Calculated properties

PBE gives the (100) surface of BaTa2O6 in Pbam (6.1 Å film) an ionization energy of 5.65 eV.